First-principles data

We ran PBE on hexagonal Na3Sb ((0001) in-plane biaxial strain of +0.8%) and found that its E_strain is 0.699 meV atom⁻¹ and its average in-plane normal stress (+ tensile, − compressive) is 0.462 GPa.
When tetragonal Ba4PbSn5O15 (space group P4/mmm, #123) (strained +4.5% in shear between [100] and [001]) is calculated with LDA, the E_strain is 8.118 meV atom⁻¹ and the shear component of the stress tensor is 4.269 GPa.
When C15 TaV2 (+1.5% [001] uniaxial strain) is calculated with PBE, the E_strain is 1.188 meV atom⁻¹ and the uniaxial tensile stress (negative in compression) is 1.948 GPa.
When AlSb (+1% [111] uniaxial strain) is calculated with MACE-MPA-0 (machine-learned potential), the E_strain is 0.746 meV atom⁻¹ and the uniaxial tensile stress (negative in compression) is 0.800 GPa.
When a 2D sheet of VTe2 (+2.25% in-plane uniaxial strain perpendicular to the shortest lattice vector, other dimensions fixed) is calculated with PET-OMat-S (machine-learned potential), the E_strain is 2.525 meV atom⁻¹ and the in-plane uniaxial stress (+ tensile, − compressive) is 0.913 N/m.
When Si3CGe2 (space group P3m1) (-0.5% biaxial strain in the (10-10) plane) is calculated with PET-OMAD-S (machine-learned potential), the E_strain is 0.636 meV atom⁻¹ and the average in-plane normal stress (+ tensile, − compressive) is -1.116 GPa.
When trigonal SnGe4Si (space group P3m1, #156) ((11-20) in-plane biaxial strain of -2.25%) is calculated with r2SCAN, the E_strain is 12.09 meV atom⁻¹ and the average in-plane normal stress (+ tensile, − compressive) is -3.614 GPa.
When NaLiW2O4 (space group C2/m) (+4.5% uniaxial strain along [010]) is calculated with PET-OMat-S (machine-learned potential) (remark: doubtful: it relaxed to a cell whose proportions differ from the given one's by over 8%), the E_strain is 2.678 meV atom⁻¹ and the uniaxial tensile stress (negative in compression) is 0.640 GPa.
We ran PBEsol on tetragonal Ba2SnTiO6 (space group P4/mmm, #123) ((110) in-plane biaxial strain of -1%) and found that its E_strain is 3.170 meV atom⁻¹ and its average in-plane normal stress (+ tensile, − compressive) is -3.592 GPa.
When tetragonal GeSi4C5 (space group I-4m2, #119) (+2.4% [110] uniaxial strain, lateral dimensions fixed) is calculated with LDA, the E_strain is 7.429 meV atom⁻¹ and the uniaxial tensile stress (negative in compression) is 9.495 GPa.
When TiWO5 (space group Amm2) (+2.4% biaxial strain in the (010) plane) is calculated with r2SCAN, the E_strain is 21.33 meV atom⁻¹ and the average in-plane normal stress (+ tensile, − compressive) is 10.48 GPa.
We ran LDA on skutterudite RhSb3 ((001) in-plane biaxial strain of -1.2%) and found that its E_strain is 5.228 meV atom⁻¹ and its average in-plane normal stress (+ tensile, − compressive) is -2.877 GPa.
When hexagonal Pt6GeSi2 (space group P-62m, #189) ((0001) in-plane biaxial strain of +1%) is calculated with PBE (remark: doubtful), the E_strain is 0.949 meV atom⁻¹.
When monoclinic TiNiGeSi (space group Pm, #6) ((001) in-plane biaxial strain of +1.6%) is calculated with MACE-MPA-0 (machine-learned potential), the E_strain is 3.382 meV atom⁻¹ and the average in-plane normal stress (+ tensile, − compressive) is 2.321 GPa.
When cubic CuNi4GaSe8 (space group F-43m, #216) ((110) in-plane biaxial strain of +0.75%) is calculated with MACE-MPA-0 (machine-learned potential), the E_strain is 0.779 meV atom⁻¹ and the average in-plane normal stress (+ tensile, − compressive) is 0.867 GPa.
We ran CHGNet 0.3.0 (machine-learned potential) on rhombohedral Fe3Au3O8 (space group R32, #155) ((0001) in-plane biaxial strain of -3%) and found that its E_strain is 5.820 meV atom⁻¹ and its average in-plane normal stress (+ tensile, − compressive) is -2.080 GPa.
We ran rigid-ion Morse (force field) on tetragonal BaSrTi2O6 (space group P4/mmm, #123) ((110) in-plane biaxial strain of -1%) and found that its E_strain is 2.784 meV atom⁻¹ and its average in-plane normal stress (+ tensile, − compressive) is -3.633 GPa.
When cubic WS3 (space group Pm-3m, #221) ((111) in-plane biaxial strain of -1.2%) is calculated with PBEsol (remark: doubtful), the E_strain is 2.644 meV atom⁻¹.
We ran PBE on rhombohedral Co4GeSi3 (space group R3, #146) ((0001) in-plane biaxial strain of +0.75%) and found that its E_strain is 1.372 meV atom⁻¹ and its average in-plane normal stress (+ tensile, − compressive) is 2.698 GPa.
When tetragonal TaWCo6 (space group P4/mmm, #123) (-3.6% [110] uniaxial strain) is calculated with PBE (remark: doubtful), the E_strain is 21.00 meV atom⁻¹.
When CdHg5S6 (space group Pm) (-0.75% biaxial strain in the (001) plane) is calculated with r2SCAN (remark: doubtful: it includes the strain energy of another functional's geometry), the E_strain is -1.596 meV atom⁻¹.
When monoclinic ZnI2O6 (space group P21, #4) ((001) in-plane biaxial strain of +1.5%) is calculated with r2SCAN, the E_strain is 0.898 meV atom⁻¹ and the average in-plane normal stress (+ tensile, − compressive) is 0.919 GPa.
When rhombohedral ZnIn5 (space group R32, #155) ((0001) in-plane biaxial strain of +1%) is calculated with PBEsol (remark: doubtful), the E_strain is 0.936 meV atom⁻¹.
When GeS2 (space group I-42d) (+1% uniaxial strain along [110]) is calculated with PBE, the E_strain is 0.083 meV atom⁻¹ and the uniaxial tensile stress (negative in compression) is 0.193 GPa.
We ran SevenNet-0 (machine-learned potential) on monoclinic Cu3In2AlO6 (space group C2/m, #12) ((001) in-plane biaxial strain of +1%) and found that its E_strain is 1.724 meV atom⁻¹ and its average in-plane normal stress (+ tensile, − compressive) is 2.182 GPa.
When rhombohedral HfZrC2 (space group R-3m, #166) (strained +3% in shear between [1-100] and [0001]) is calculated with PET-OMAD-S (machine-learned potential), the E_strain is 6.192 meV atom⁻¹ and the shear component of the stress tensor is 5.422 GPa.
We ran GFN1-xTB (tight binding) on a 2D sheet of C (strained -0.5% along both in-plane axes) and found that its E_strain is 1.991 meV atom⁻¹ and its mean in-plane 2D stress (positive = tensile) is -2.471 N/m.
When trigonal Sn8C7Ge (space group P3m1, #156) ((0001) in-plane biaxial strain of -0.8%) is calculated with rev-vdW-DF2 (remark: doubtful), the E_strain is 1.681 meV atom⁻¹.
We ran PET-OMAD-S+D3(BJ) (machine-learned potential) on a 2D sheet of Mo2SSe3 (strained +0.75% along both in-plane axes) and found that its E_strain is 1.568 meV atom⁻¹ and its mean in-plane 2D stress (positive = tensile) is 1.125 N/m.
We ran r2SCAN on tetragonal Cd2ZnS2Se (space group I-4m2, #119) ((001) in-plane biaxial strain of +1%) and found that its E_strain is 0.740 meV atom⁻¹ and its average in-plane normal stress (+ tensile, − compressive) is 0.549 GPa.
When KLaTi2O6 (space group Amm2) (-2% biaxial strain in the (001) plane) is calculated with PET-MAD-S 1.6 (machine-learned potential), the E_strain is 11.20 meV atom⁻¹ and the average in-plane normal stress (+ tensile, − compressive) is -7.801 GPa.
When monoclinic HfNbNO3 (space group P21, #4) ((001) in-plane biaxial strain of -1.5%) is calculated with SevenNet-l3i5 (machine-learned potential), the E_strain is 6.079 meV atom⁻¹ and the average in-plane normal stress (+ tensile, − compressive) is -5.737 GPa.